Au_Ta substitutional defect in amorphous Ni<sub>50</sub>Ta<sub>50</sub>, averaged over the different sites / r²SCAN (remark: a learned potential made the glass) / q<sub>Bader</sub>(Au) -1.19 e / atomic volume of Au from Bader analysis 19.8 Å^3 / m_Au 0 μ_B / shortest Au–X distance (X = any atom) 2.52 Å
interstitial Au in amorphous La<sub>2</sub>O<sub>3</sub>, q = +3, ensemble mean over amorphous models, lowest-energy site in each / r²SCAN (remark: a learned potential made the glass) / q<sub>Bader</sub>(Au) 0.99 e / total magnetisation 0.0 μ_B